DFT results

| Formula | Space group | Case | Method | Remark | Surface energy [J/m^2] |
|---|---|---|---|---|---|
| (010) monoclinic CaSn$_{2}$Se$_{3}$ surface | C2/m | 19.0-Å-thick slab | DFT-HSE06 | doubtful: it includes the strain energy of another functional's geometry | 0.39 |
| (110) orthorhombic Co$_{4}$PtNi surface | Pmm2 | 4.1-Å-thick slab | EAM (force field) | - | 2.17 |
| (11-20) rhombohedral BaNiCu$_{2}$ surface | R3m | 6.3-Å-thick slab | SevenNet-0 (machine-learned potential) | - | 0.80 |
| (100) orthorhombic CsNaPtAs$_{2}$ surface | Cmcm | 13.6-Å-thick slab | DFT-PBEsol | - | 0.34 |